Relaxed structures from a DFT study of interstitial H near the interface of SiO2 on Si(111)

They can include metastable forms and reference structures, such as a clean host or a free molecule. Learned potentials proposed many of the starting structures, and made any amorphous part.

A periodic cell (H7O85Si182, net moment 1 μB), relaxed in HSE06:
274
Lattice="11.5491 0 0 0 13.3358 0 -0.2515 0.7446 30.4363" pbc="T T T"
Si 9.558 3.638 0.571
Si 7.637 0.218 0.715
Si 11.451 0.273 0.706
Si 1.961 3.453 0.75
Si 3.762 6.937 0.742
Si 1.843 10.283 0.737
Si 5.599 10.346 0.707
Si 9.581 10.267 0.716
Si 3.789 0.395 0.811
Si 5.675 3.605 0.844
Si 0.035 6.916 0.756
Si 7.618 6.873 0.875
Si 7.655 2.484 1.416
Si 11.461 2.504 1.44
Si 7.577 9.182 1.376
Si 1.899 5.721 1.486
Si 9.612 5.817 1.493
Si 11.489 9.146 1.517
Si 3.743 9.156 1.522
Si 1.856 12.522 1.456
Si 5.68 12.532 1.522
Si 9.556 12.476 1.52
Si 5.661 5.824 1.594
Si 3.819 2.507 1.772
Si 7.632 2.477 3.798
Si 11.453 2.487 3.815
Si 1.855 5.769 3.848
Si 9.568 5.804 3.842
Si 7.59 9.165 3.766
Si 1.831 12.494 3.821
Si 5.665 5.822 3.921
Si 3.751 9.145 3.862
Si 11.458 9.142 3.858
Si 5.671 12.499 3.867
Si 9.537 12.479 3.861
Si 3.772 2.487 4.057
Si 9.536 1.37 4.621
Si 7.622 4.7 4.601
Si 11.467 4.689 4.64
Si 1.827 8.008 4.613
Si 9.506 8.044 4.588
Si 5.685 8.059 4.636
Si 3.741 11.372 4.626
Si 7.596 11.368 4.609
Si 11.462 11.37 4.624
Si 1.802 1.358 4.66
Si 5.725 1.367 4.676
Si 3.756 4.719 4.732
Si 9.498 8.04 6.948
Si 1.796 1.346 7.009
Si 5.695 1.353 7.014
Si 9.519 1.363 6.978
Si 7.605 4.701 6.954
Si 11.445 4.69 6.984
Si 1.814 8.013 6.962
Si 5.673 8.049 6.987
Si 3.734 11.356 6.975
Si 7.587 11.364 6.962
Si 11.44 11.364 6.973
Si 3.744 4.705 7.054
Si 11.419 6.924 7.728
Si 1.802 10.234 7.741
Si 9.505 10.26 7.745
Si 3.742 0.237 7.754
Si 7.606 0.236 7.778
Si 11.419 0.235 7.789
Si 1.806 3.574 7.774
Si 5.692 3.586 7.755
Si 9.511 3.585 7.752
Si 3.742 6.935 7.773
Si 7.586 6.921 7.755
Si 5.664 10.267 7.77
Si 1.794 3.568 10.111
Si 5.687 3.578 10.093
Si 9.494 3.584 10.098
Si 3.727 6.918 10.113
Si 7.572 6.922 10.112
Si 11.403 6.925 10.076
Si 1.78 10.219 10.088
Si 5.654 10.264 10.124
Si 9.485 10.267 10.1
Si 3.73 13.553 10.106
Si 7.584 13.57 10.128
Si 11.402 13.561 10.143
Si 3.751 2.458 10.808
Si 1.774 5.807 10.839
Si 7.591 2.453 10.901
Si 11.4 2.463 10.874
Si 5.648 5.793 10.885
Si 9.494 5.808 10.878
Si 3.72 9.142 10.867
Si 7.577 9.149 10.899
Si 11.38 9.138 10.884
Si 1.789 12.429 10.868
Si 5.659 12.477 10.938
Si 9.474 12.464 10.965
Si 3.755 2.453 13.127
Si 11.392 2.459 13.213
Si 1.749 5.811 13.172
Si 5.625 5.773 13.234
Si 9.487 5.803 13.227
Si 3.708 9.129 13.201
Si 11.34 9.134 13.24
Si 1.774 12.4 13.212
Si 7.594 2.445 13.255
Si 7.565 9.147 13.257
Si 5.651 12.485 13.31
Si 9.442 12.471 13.343
Si 1.815 1.331 13.782
Si 3.645 4.658 13.908
Si 1.747 8.043 13.917
Si 7.576 4.67 13.976
Si 11.404 4.677 13.997
Si 5.634 8.011 13.953
Si 3.723 11.329 14.013
Si 5.645 1.402 14.063
Si 9.506 1.369 14.134
Si 9.436 7.994 14.097
Si 11.367 11.347 14.058
Si 7.525 11.329 14.18
Si 1.848 1.282 16.058
Si 3.557 4.625 16.232
Si 1.706 8.064 16.234
Si 7.596 4.644 16.311
Si 11.411 4.686 16.348
Si 5.589 7.952 16.276
Si 5.626 1.466 16.438
Si 3.713 11.31 16.359
Si 11.32 11.335 16.425
Si 9.541 1.387 16.537
Si 9.397 7.943 16.489
Si 7.463 11.302 16.6
Si 3.59 6.871 16.771
Si 1.697 3.39 17.04
Si 3.724 13.558 17.004
Si 5.552 3.796 17.061
Si -0.121 6.916 17.119
Si 1.736 10.261 17.055
Si 0.017 13.59 17.059
Si 7.412 6.785 17.199
Si 7.527 13.629 17.187
Si 9.519 3.662 17.289
Si 5.498 10.064 17.293
Si 9.425 10.151 17.285
H 3.62 13.568 18.479
O 1.55 2.982 18.649
O 5.371 4.478 18.566
O 0.597 13.773 18.608
O 1.74 10.266 18.689
O 7.406 0.471 18.822
O 7.047 6.495 18.807
O 9.668 3.92 18.921
O 5.285 9.725 18.915
O 9.498 9.913 18.926
Si 5.666 5.829 19.415
Si 0.238 6.839 19.434
O 4.679 7.149 19.376
Si 1.248 1.63 19.494
H 1.328 5.886 19.749
O 10.373 6.272 20.039
Si 4.706 8.653 20.006
O 0.637 8.298 20.063
Si 1.706 9.52 20.107
O 2.599 1.152 20.242
O 8.022 11.652 20.157
Si 8.061 13.26 20.175
Si 9.658 4.828 20.276
O 9.583 13.761 20.308
O 3.202 9.021 20.442
Si 8.974 10.368 20.38
O 0.172 1.894 20.661
O 8.113 4.917 20.706
O 5.345 5.265 20.893
O 8.114 9.241 21.153
O 1.269 10.633 21.192
O 10.208 10.707 21.335
Si 10.694 0.88 21.381
O 5.615 8.656 21.354
O 7.26 13.82 21.425
O 4.827 1.444 21.538
O 10.464 4.172 21.508
H 7.846 5.408 21.493
Si 3.226 1.521 21.676
O -0.064 12.901 21.884
Si 0.014 11.288 21.958
O 2.776 3.019 22.119
Si 6.872 9.243 22.187
Si 6.087 0.932 22.393
Si 5.241 5.521 22.462
O 10.046 1.776 22.575
O 1.503 6.976 22.589
O 6.734 6.111 22.748
O 6.544 10.725 22.713
O 2.71 13.83 22.827
Si 10.543 3.308 22.855
O 4.028 6.504 22.906
H 0.697 7.365 22.925
O 5.146 4.169 23.329
O 5.627 13.047 23.319
O 6.67 2.071 23.363
O 0.493 3.231 23.375
Si 2.065 3.394 23.532
O 0.118 10.846 23.495
O 7.247 8.434 23.557
Si 2.583 6.409 23.651
Si 6.137 11.668 23.945
O 9.743 4.033 24.046
O 2.386 4.865 24.029
Si 7.137 6.918 24.089
Si 6.091 3.256 24.263
Si 2.38 0.755 24.401
O 2.556 2.338 24.654
O 8.529 6.324 24.676
O 0.853 13.693 24.691
O 4.909 11.085 24.809
H 9.953 13.169 24.824
O 7.332 4.045 24.895
Si 0.791 10.613 24.931
O 2.376 10.89 24.933
O 7.399 11.89 24.934
Si 8.76 4.751 25.079
O 5.886 6.636 25.09
O 2.384 7.159 25.074
O 0.625 9.064 25.309
O 3.392 13.259 25.337
O 5.201 2.727 25.495
Si 3.616 11.678 25.575
Si 11.19 13.124 25.6
O 0.071 11.599 25.985
Si 1.489 7.979 26.131
Si 7.579 12.059 26.529
O 9.26 4.649 26.61
Si 5.771 6.286 26.671
O 7.523 13.618 26.916
O 10.997 13.99 26.938
Si 5.146 3.247 27.023
O 0.357 7.183 26.99
O 8.982 11.38 26.963
O 5.802 4.726 27.058
O 7.084 7.025 27.201
O 2.497 8.627 27.22
O 3.806 11.463 27.169
O 4.399 6.841 27.27
O 6.405 11.303 27.308
O 3.66 3.306 27.617
O 8.531 2.464 27.832
O 10.653 9.42 27.821
O 5.968 2.205 27.927
O 11.001 3.143 27.882
Si 9.502 3.731 27.923
O 1.607 1.745 27.95
Si 3.794 8.114 28.037
O 4.925 9.257 28.041
Si 5.048 10.863 28.019
Si 7.357 1.409 28.053
Si 0.011 1.637 28.071
O 9.496 7.093 28.134
Si 10.928 7.836 28.108
Si 9.332 10.313 28.122
O 8.091 9.273 28.236
Si 7.999 7.666 28.324
Si 2.715 2.625 28.723
O 9.27 4.472 29.347
O 7.424 0.751 29.517
O 11.117 1.026 29.498
O 3.418 7.695 29.536
O 9.475 11.109 29.512
O 5.07 11.373 29.539
O 2.004 3.805 29.597
O 0.033 7.661 29.563
O 3.535 1.575 29.65
O 7.294 7.279 29.703
H 1.593 10.987 29.682
H 5.256 4.373 29.802

A periodic cell (H7O85Si182, charge -1), relaxed in HSE06:
274
Lattice="11.5491 0 0 0 13.3358 0 -0.2515 0.7446 30.4363" pbc="T T T"
Si 9.527 3.619 0.536
Si 7.607 0.202 0.676
Si 11.422 0.271 0.705
Si 0.001 6.903 0.721
Si 3.741 6.93 0.727
Si 1.833 10.271 0.739
Si 5.578 10.342 0.694
Si 9.554 10.254 0.689
Si 3.761 0.38 0.814
Si 1.931 3.442 0.767
Si 5.659 3.592 0.836
Si 7.586 6.859 0.85
Si 7.639 2.463 1.404
Si 11.432 2.498 1.449
Si 7.56 9.168 1.37
Si 1.875 5.719 1.471
Si 9.585 5.801 1.467
Si 3.735 9.145 1.528
Si 11.47 9.132 1.495
Si 1.832 12.51 1.461
Si 5.664 12.522 1.526
Si 9.531 12.462 1.502
Si 5.64 5.81 1.589
Si 3.805 2.496 1.77
Si 7.65 2.46 3.792
Si 11.465 2.479 3.824
Si 1.87 5.763 3.841
Si 9.581 5.788 3.826
Si 7.611 9.148 3.768
Si 11.475 9.125 3.846
Si 1.846 12.48 3.83
Si 5.682 5.806 3.917
Si 3.774 9.135 3.874
Si 5.694 12.484 3.877
Si 9.553 12.463 3.854
Si 3.793 2.473 4.056
Si 9.556 1.355 4.626
Si 7.642 4.684 4.603
Si 11.486 4.684 4.643
Si 1.849 7.997 4.623
Si 5.712 8.04 4.642
Si 9.532 8.023 4.596
Si 11.481 11.35 4.631
Si 3.764 11.364 4.648
Si 7.624 11.35 4.624
Si 1.823 1.348 4.664
Si 5.748 1.355 4.685
Si 3.775 4.707 4.731
Si 1.847 1.336 7.016
Si 5.746 1.344 7.027
Si 9.57 1.35 6.985
Si -0.052 4.683 6.993
Si 7.657 4.684 6.962
Si 1.869 7.997 6.981
Si 5.73 8.026 6.995
Si 9.557 8.013 6.968
Si -0.055 11.338 6.989
Si 3.788 11.347 7.007
Si 7.649 11.342 6.985
Si 3.796 4.693 7.056
Si 3.796 0.238 7.785
Si 7.662 0.225 7.789
Si 11.475 0.218 7.79
Si 1.861 3.565 7.785
Si 5.744 3.577 7.776
Si 9.569 3.574 7.765
Si -0.065 6.905 7.773
Si 3.804 6.917 7.793
Si 7.644 6.899 7.781
Si 1.863 10.213 7.778
Si 5.726 10.241 7.783
Si 9.569 10.228 7.78
Si 1.88 3.563 10.126
Si 5.768 3.575 10.121
Si 9.584 3.577 10.116
Si -0.044 6.896 10.136
Si 3.827 6.895 10.139
Si 7.658 6.895 10.147
Si 1.879 10.188 10.138
Si 5.752 10.225 10.136
Si 9.587 10.22 10.145
Si -0.062 13.543 10.142
Si 3.81 13.566 10.146
Si 7.668 13.561 10.138
Si -0.055 2.445 10.881
Si 3.831 2.483 10.875
Si 7.682 2.451 10.917
Si 1.894 5.785 10.903
Si 9.583 5.792 10.934
Si 3.832 9.108 10.918
Si 7.672 9.112 10.95
Si 1.874 12.415 10.879
Si 5.745 12.445 10.914
Si 5.739 5.777 10.953
Si -0.057 9.098 10.969
Si 9.563 12.437 10.952
Si -0.034 2.444 13.218
Si 3.855 2.511 13.213
Si 1.879 12.388 13.218
Si 7.707 2.458 13.273
Si 1.918 5.787 13.253
Si 5.754 5.773 13.322
Si 9.602 5.793 13.295
Si -0.062 9.075 13.347
Si 3.876 9.084 13.263
Si 7.694 9.089 13.318
Si 5.758 12.437 13.265
Si 9.55 12.439 13.315
Si 1.935 1.319 13.809
Si 5.753 1.353 13.964
Si -0.006 4.664 14.005
Si 1.935 8.007 14.027
Si 3.827 11.307 13.996
Si 9.619 1.337 14.089
Si 7.696 4.669 14.09
Si 5.794 7.979 14.128
Si -0.076 11.322 14.055
Si 7.64 11.299 14.15
Si 3.807 4.702 14.155
Si 9.562 7.962 14.234
Si 1.999 1.278 16.086
Si 5.745 1.328 16.284
Si 0.047 4.669 16.339
Si 3.835 11.256 16.329
Si 7.744 4.557 16.442
Si 2.015 7.985 16.361
Si -0.118 11.279 16.407
Si 9.686 1.306 16.464
Si 6.026 7.843 16.48
Si 7.601 11.267 16.549
Si 3.817 4.726 16.574
Si 9.532 7.834 16.661
Si 1.851 10.223 17.028
Si 0.143 13.534 17.012
Si 3.858 13.492 16.987
Si 1.889 3.406 17.075
Si 5.747 3.514 17.145
Si 0.1 6.897 17.136
Si 7.653 13.576 17.078
Si 9.724 3.546 17.208
Si 5.651 10.039 17.235
Si 3.994 7.056 17.299
Si 9.526 10.107 17.307
Si 7.808 6.428 17.849
H 3.809 13.564 18.467
O 0.603 13.747 18.591
O 7.407 0.469 18.691
O 1.608 2.958 18.654
O 1.776 10.364 18.657
O 5.7 3.551 18.801
O 9.924 3.735 18.851
O 6.474 6.09 18.869
O 4.085 7.541 18.906
O 5.345 9.873 18.876
O 9.501 10.072 18.97
O 8.898 6.084 19.148
Si 0.735 6.795 19.385
Si 1.229 1.616 19.469
H 2.063 6.161 19.503
Si 6.127 4.785 19.776
Si 4.579 8.791 19.834
Si 9.872 5.014 19.873
O 0.819 8.312 20.019
Si 1.719 9.66 20.096
Si 7.995 13.339 20.096
O 11.255 5.81 20.174
O 7.891 11.738 20.222
O 9.536 13.781 20.207
O 2.536 1.081 20.252
Si 8.864 10.46 20.396
O 3.246 9.38 20.541
O 0.117 1.938 20.59
H 7.266 4.319 20.57
O 4.894 5.096 20.808
O 5.55 8.47 21.112
O 7.981 9.295 21.072
O 1.093 10.746 21.108
O 7.189 0.72 21.267
Si 10.602 0.956 21.295
O 9.567 4.371 21.359
O 10.036 10.781 21.438
O 4.717 1.516 21.558
Si 3.119 1.539 21.674
O 11.349 12.986 21.892
Si 6.699 9.138 22.043
Si -0.117 11.37 21.953
O 2.606 3.029 22.052
Si 6.022 0.971 22.311
O 9.904 1.91 22.407
Si 4.996 5.419 22.382
Si 10.186 3.509 22.587
O 6.5 5.974 22.629
O 1.402 7.12 22.567
O 6.237 10.542 22.701
O 0.216 3.704 22.782
H 0.506 7.327 22.827
O 2.598 13.871 22.844
O 3.863 6.473 22.87
O 5.639 12.981 23.106
Si 1.709 3.511 23.315
O 4.937 4.098 23.317
O 6.547 2.037 23.391
O 7.118 8.298 23.374
O 0.075 10.898 23.474
Si 2.423 6.441 23.614
Si 6.962 6.802 23.932
Si 5.994 11.623 23.859
O 9.576 3.98 24.003
O 2.144 4.902 23.951
Si 5.914 3.227 24.249
Si 2.087 0.828 24.355
O 1.94 2.428 24.506
O 8.355 6.255 24.568
O 0.607 13.6 24.608
O 4.731 11.294 24.8
O 7.155 4.005 24.902
Si 0.678 10.647 24.932
O 7.27 11.817 24.857
H 9.712 13.176 24.9
Si 8.595 4.707 25.027
O 5.763 6.607 25.023
O 2.241 10.998 25.035
O 2.286 7.154 25.067
O 0.549 9.086 25.274
O 3.134 13.44 25.364
O 5.007 2.71 25.481
Si 3.459 11.867 25.605
Si 10.989 13.09 25.604
O -0.139 11.565 25.98
Si 1.379 7.983 26.102
Si 7.458 12.032 26.451
O 9.13 4.62 26.558
Si 5.664 6.295 26.607
O 7.408 13.596 26.85
O 0.23 7.179 26.935
O 8.856 11.364 26.927
O 10.918 13.969 26.947
Si 5.043 3.249 27.002
O 5.671 4.739 27.025
O 4.311 6.889 27.219
O 6.978 7.022 27.16
O 2.353 8.613 27.233
O 3.72 11.647 27.195
O 6.295 11.291 27.252
O 3.577 3.299 27.639
O 8.479 2.416 27.788
O 10.931 3.14 27.819
O 10.543 9.407 27.792
O 5.911 2.217 27.879
Si 9.422 3.709 27.868
Si 7.28 1.386 28
O 1.536 1.729 27.953
Si 3.688 8.136 28.007
O 4.755 9.332 27.982
Si 4.935 10.929 27.996
Si -0.063 1.637 28.055
O 9.395 7.079 28.109
Si 10.825 7.824 28.074
Si 9.224 10.305 28.088
O 7.986 9.263 28.214
Si 7.896 7.653 28.286
Si 2.644 2.598 28.735
O 9.211 4.433 29.31
O 7.35 0.737 29.473
O 11.053 1.057 29.499
O -0.044 7.645 29.521
O 3.388 7.699 29.522
O 9.398 11.098 29.479
O 5.037 11.39 29.532
O 3.478 1.547 29.649
O 1.94 3.775 29.615
O 7.215 7.267 29.68
H 1.602 10.98 29.683
H 5.247 4.359 29.794

A periodic cell (H7O85Si182, charge -1), relaxed in HSE06:
274
Lattice="11.5491 0 0 0 13.3358 0 -0.2515 0.7446 30.4363" pbc="T T T"
Si 7.604 0.22 0.645
Si 9.543 3.632 0.551
Si 11.442 0.293 0.685
Si 1.962 3.465 0.738
Si 0.023 6.91 0.713
Si 3.751 6.946 0.717
Si 1.849 10.29 0.725
Si 5.6 10.346 0.683
Si 9.582 10.275 0.668
Si 3.781 0.405 0.782
Si 5.676 3.61 0.827
Si 7.62 6.866 0.849
Si 7.586 9.181 1.349
Si 7.649 2.475 1.4
Si 11.461 2.518 1.432
Si 1.849 12.534 1.437
Si 1.893 5.733 1.472
Si 9.611 5.812 1.483
Si 11.487 9.145 1.48
Si 3.749 9.162 1.516
Si 5.671 12.534 1.504
Si 9.538 12.488 1.468
Si 5.656 5.831 1.571
Si 3.821 2.512 1.757
Si 7.613 9.165 3.749
Si 7.645 2.477 3.786
Si 11.47 2.5 3.811
Si 1.869 5.782 3.838
Si 9.585 5.806 3.837
Si 11.473 9.145 3.831
Si 1.846 12.505 3.808
Si 9.545 12.488 3.822
Si 5.68 5.828 3.903
Si 3.771 9.157 3.86
Si 5.688 12.504 3.856
Si 3.79 2.493 4.044
Si 9.554 1.374 4.609
Si 7.636 4.703 4.596
Si 11.488 4.7 4.645
Si 1.846 8.021 4.608
Si 9.53 8.045 4.591
Si 5.708 8.064 4.628
Si 3.757 11.387 4.63
Si 7.618 11.369 4.6
Si 11.473 11.377 4.601
Si 1.821 1.369 4.658
Si 5.741 1.371 4.674
Si 3.773 4.727 4.722
Si 1.829 1.361 7.013
Si 5.726 1.361 7.016
Si 9.552 1.369 6.971
Si 3.776 4.715 7.048
Si 7.636 4.705 6.956
Si 11.483 4.703 6.993
Si 1.85 8.029 6.962
Si 9.541 8.04 6.963
Si 5.709 8.054 6.984
Si 3.766 11.379 6.989
Si 7.629 11.363 6.962
Si 11.471 11.372 6.959
Si 1.834 10.251 7.749
Si 7.641 0.239 7.774
Si 11.454 0.244 7.786
Si 3.774 0.263 7.786
Si 1.845 3.588 7.791
Si 5.72 3.593 7.765
Si 9.549 3.592 7.753
Si 3.778 6.944 7.776
Si 7.621 6.924 7.768
Si 11.473 6.933 7.758
Si 5.699 10.273 7.769
Si 9.552 10.259 7.761
Si 1.848 3.588 10.136
Si 5.726 3.586 10.109
Si 9.551 3.592 10.102
Si -0.063 6.931 10.119
Si 3.778 6.929 10.121
Si 7.62 6.922 10.133
Si 1.829 10.242 10.104
Si 5.703 10.266 10.124
Si 9.558 10.26 10.127
Si 7.632 13.57 10.124
Si 11.452 13.574 10.143
Si 3.773 0.26 10.152
Si -0.091 2.472 10.891
Si 3.793 2.506 10.897
Si 7.643 2.456 10.889
Si 1.861 5.811 10.916
Si 5.685 5.796 10.913
Si 9.561 5.819 10.883
Si -0.087 9.137 10.948
Si 3.764 9.154 10.878
Si 7.632 9.154 10.903
Si 1.835 12.456 10.896
Si 5.702 12.479 10.934
Si 9.53 12.469 10.964
Si 7.658 2.446 13.236
Si -0.085 2.468 13.233
Si 3.804 2.528 13.244
Si 9.578 5.817 13.228
Si 3.761 9.149 13.217
Si 1.827 12.44 13.245
Si 1.874 5.806 13.278
Si 5.673 5.776 13.272
Si -0.096 9.127 13.326
Si 7.641 9.153 13.258
Si 5.699 12.479 13.299
Si 9.509 12.475 13.337
Si 1.878 1.363 13.881
Si 7.655 4.681 13.926
Si 5.696 8.03 13.925
Si 5.706 1.394 14.026
Si -0.059 4.686 14.018
Si 3.763 11.35 14.037
Si 9.568 1.374 14.127
Si 1.869 8.027 14.058
Si 9.512 8.001 14.117
Si 11.431 11.362 14.092
Si 3.752 4.707 14.203
Si 7.587 11.339 14.163
Si 1.912 1.327 16.173
Si 7.676 4.639 16.235
Si 5.697 8.021 16.234
Si 5.703 1.399 16.368
Si -0.032 4.692 16.36
Si 1.888 8.027 16.413
Si 3.733 11.334 16.386
Si 9.597 1.389 16.518
Si 9.48 7.934 16.505
Si 11.373 11.355 16.455
Si 7.548 11.315 16.567
Si 3.731 4.695 16.656
Si 7.457 6.775 17.13
Si -0.039 6.908 17.143
Si 1.765 10.261 17.131
Si 0.054 13.614 17.122
Si 3.792 13.573 17.056
Si 1.751 3.415 17.232
Si 5.781 3.633 17.158
Si 9.599 3.666 17.226
Si 5.568 10.136 17.241
Si 7.596 13.618 17.152
Si 3.869 7.02 17.285
Si 9.476 10.147 17.293
H 3.747 13.61 18.535
O 6.942 6.463 18.684
O 0.514 13.786 18.683
O 1.366 2.985 18.779
O 6.13 3.891 18.756
O 9.712 3.932 18.847
O 1.67 10.285 18.761
O 7.375 13.787 18.757
O 4.222 7.404 18.87
O 5.301 9.819 18.854
O 9.491 9.919 18.923
Si 0.175 6.787 19.468
Si 6.576 5.182 19.639
Si 1.055 1.628 19.675
H 1.188 5.768 19.824
Si 4.62 8.685 19.822
O 10.248 6.285 19.997
O 0.669 8.223 20.073
O 8.118 11.745 20.144
Si 8.097 13.361 20.14
O 9.54 0.701 20.192
Si 9.529 4.827 20.195
Si 1.684 9.491 20.167
O 2.503 1.178 20.272
Si 8.983 10.417 20.383
O 7.936 4.911 20.452
O 3.217 9.107 20.478
O 5.339 5.412 20.668
O 0.039 1.855 20.866
O 5.619 8.484 21.1
O 8.043 9.318 21.101
O 7.154 0.541 21.311
O 1.269 10.496 21.332
O 10.241 10.629 21.329
O 4.745 1.439 21.531
O 10.158 4.208 21.511
Si 10.466 0.714 21.61
O 0.128 12.861 21.644
Si 3.149 1.519 21.697
Si 0.015 11.301 21.952
Si 6.748 9.195 22.05
O 2.746 3.018 22.17
Si 6.029 0.92 22.343
Si 5.229 5.554 22.276
H 9.501 13.105 22.33
O 1.444 6.747 22.557
O 6.264 10.632 22.609
O 6.677 6.133 22.677
O 10.131 1.87 22.799
O 3.989 6.497 22.758
Si 10.512 3.417 22.864
H 0.573 6.948 22.897
O 2.669 13.833 22.865
O 5.163 4.15 23.065
O 0.489 3.701 23.244
O 5.598 13.015 23.257
O 6.607 2.03 23.353
Si 2.024 3.472 23.548
O 7.127 8.443 23.457
O 0.021 10.949 23.53
Si 2.607 6.36 23.614
Si 6.028 11.609 23.866
Si 7.042 6.933 24.015
Si 6.027 3.299 24.124
O 9.752 4.146 24.101
O 2.592 4.844 24.143
Si 2.239 0.758 24.401
O 0.724 13.63 24.647
O 2.285 2.344 24.677
O 8.418 6.375 24.675
O 7.26 4.072 24.795
O 4.804 11.13 24.801
Si 0.704 10.645 24.938
O 7.316 11.768 24.853
H 9.816 13.141 24.887
O 5.801 6.664 25.046
O 2.365 7.217 24.98
O 2.29 10.916 24.972
Si 8.672 4.798 25.052
O 5.048 2.879 25.345
O 0.558 9.081 25.283
O 3.264 13.305 25.376
Si 3.527 11.725 25.584
Si 11.083 13.103 25.606
O -0.013 11.593 26.035
Si 1.453 7.993 26.059
Si 7.525 11.997 26.438
O 9.098 4.659 26.614
Si 5.719 6.305 26.623
O 7.507 13.56 26.842
O 10.964 0.669 26.937
Si 5.097 3.281 26.904
O 0.334 7.174 26.931
O 8.922 11.318 26.901
O 5.781 4.746 27.019
O 7.011 7.066 27.178
O 2.446 8.622 27.18
O 3.758 11.501 27.178
O 4.346 6.835 27.253
O 6.36 11.277 27.266
O 3.645 3.326 27.588
O 5.936 2.174 27.714
O 8.507 2.417 27.822
O 10.946 3.177 27.826
O 10.622 9.401 27.802
O 1.573 1.791 27.937
Si 9.429 3.725 27.887
Si 7.307 1.375 27.952
Si -0.026 1.678 28.038
Si 3.739 8.115 28.003
O 4.863 9.263 28.019
Si 5.004 10.867 27.992
O 9.462 7.077 28.066
Si 10.9 7.812 28.052
Si 9.301 10.298 28.088
Si 7.969 7.651 28.293
O 8.067 9.26 28.268
Si 2.703 2.65 28.694
O 9.22 4.447 29.333
O 7.299 0.762 29.447
O 11.098 1.087 29.484
O -0.006 7.619 29.518
O 3.373 7.71 29.515
O 9.466 11.125 29.464
O 5.066 11.368 29.52
O 3.522 1.594 29.624
O 2.01 3.831 29.586
O 7.305 7.234 29.688
H 1.614 10.995 29.671
H 5.265 4.365 29.784
